First-principles data

We ran HSE06 hybrid DFT on KBiO₂ (space group No. 15) and found that its calculated band gap is 2.61 eV.

When CaLa4ON4 (space group R3m) is calculated with GW (G0W0@r2SCAN), the calculated band gap is 1.98 eV.